Computed values

When orthorhombic Fe<sub>5</sub>Pt (Cmmm, #65) is calculated with r2SCAN meta-GGA, the magnetization M is 2.4 μ_B/atom.